We ran PBE on B-La₂O₃ and found that its energy relative to the Ia-3 structure is 29.67 meV/atom.